[DFT-r2SCAN] wurtzite GaN containing 33.3 at.% lutetium relative to total cations, (0001) film, equibiaxial strain -1%, one SQS realization, cell contents Ga32Lu16N48 (remark: not checked against measurements): static dielectric constant in the c-plane, strain-clamped = 10.31, static relative permittivity ε_r along c at constant strain = 12.41
[rev-vdW-DF2] decomposition of SiH3Cl* into SiH3* and Cl* over the Mo/Si-terminated (110) facet of MoSi2 in its tetragonal phase (remark: it probably has a faster way to split): Si-Cl bond length in the transition state (breaking bond) = 2.78 Å, transition-state imaginary-mode wavenumber with immobile slab atoms, sign dropped = 69 1/cm, net atomic Bader charges summed over the adsorbate in the transition state = -0.62 e, ΔZPE‡ (forward) = -0.01 eV
[r2SCAN+rVV10] cation-codoped polar orthorhombic HfO2 containing In (12.5% of cation sites) and Nb (12.5% of cation sites), zero stress, one Hf24In4Nb4O64 special quasirandom structure (SQS) (remark: not checked against measurements): mean optical dielectric constant = 4.94
[ωB97X-D3(BJ)] gas-phase reaction Hf(MeCp)2(CH3)2 + Si(NH2)4 → Hf(NHSi(NH2)3)(MeCp)2(CH3) + CH4, second reactant: a molecular model of an amino group; surface modeled: silicon nitride: ΔS‡ (298 K, 1 bar, singlet path, vs. separated reactants) = -206.6 J/(mol K), change in zero-point energy on going from the free reactants to the singlet transition state = 2.0 kJ/mol